Hg4ZnTe5 (R3m) was studied in HSE06, where its computed least direct gap equals 0.23 eV and its computed band gap with spin-orbit coupling equals 0.00 eV.

CaBeNbN3 (P2_1/m) was studied in HSE06, where its computed band gap equals 1.74 eV.